tetragonal ScHf3Ir12 (space group #123), neutral H_i center, 32-atom cell, μi = μi(pure element)
functional: MACE-MPA-0 (machine-learned potential)
E_f: 0.08 eV

trigonal LaZn2As2 (10-11) surface (space group #164), 9.7-Å-thick slab
functional: hybrid DFT (HSE06)
DOS near EF (about ±0.2 eV): 0.335 states/eV per atom

YAlCO (space group P63mc)
functional: DFT (r2SCAN)
ΔEf: -1.88 eV per atom

monoclinic ordered In0.5Ga0.5P0.25As0.75 (space group #6), neutral V_In center (next to 3 As and 1 P), 32-atom cell, μi = μi(pure element)
functional: hybrid DFT (HSE06)
remark: doubtful: it includes the strain energy of another functional's geometry
E_f: 4.20 eV

tetragonal CaMnRuSi2 (100) surface (space group #119), 6.0-Å-thick slab
functional: BEEF-vdW
remark: doubtful: it includes the strain energy of another functional's geometry
specific surface energy: 1.73 J m-2

monoclinic Bi4Se2S (space group #12)
functional: DFT (LDA)
DOS near EF (about ±0.4 eV): 0.164 states/eV per atom

rhombohedral In3Bi3Se8 (space group #166)
functional: DFT-PBEsol
DOS near EF (about ±0.4 eV): 0.239 states/eV per atom

Pb6S5Te (space group C2/m), neutral Pb vacancy (site 1 of 2), 36-atom cell, from the pure elements
functional: DFT (r2SCAN)
E_f: 2.40 eV

orthorhombic K2PtAs2 (100) surface (space group #63), 12.6-Å-thick slab
functional: hybrid DFT (HSE06)
theoretical Eg^dir: 0.569 eV

hexagonal Pt2B (space group #194), Sb_Pt center, on 1 of 16 sublattice sites
functional: DFT-PBEsol
substitution energy E_sub: 0.94 eV

rhombohedral Ti2CSb (space group #166), B_C center, on 1 of 7 sublattice sites
functional: LDA+SOC
remark: doubtful: it includes the strain energy of another functional's geometry
substitution energy E_sub: 0.86 eV

hexagonal Mn3ZnC2 (space group #194), Cr_Mn center (3-fold site), on 1 of 24 sublattice sites
functional: MACE-MPA-0 (machine-learned potential)
substitution energy E_sub: 0.38 eV

LiSnS2 (space group R-3m)
functional: r2SCAN+D3(BJ)-ATM
V/N: 19.1 Å³/atom

monoclinic MnCo2Ni12 (space group #12)
functional: BLYP
DOS near EF (about ±0.4 eV): 1.377 states/eV per atom
DOS spin polarization near EF: -53.39 %
maximum local spin moment: 2.809 Bohr magnetons

Ca2PbI6 (space group P-31m)
functional: DD-r2SCANH
theoretical maximum gap around the Fermi energy: 4.965 eV
theoretical occupied-unoccupied gap: 4.965 eV

orthorhombic Ti5Ir6Zn (001) surface (space group #71), 18.5-Å-thick slab
functional: HSE12s
theoretical energy gap: 0.00 eV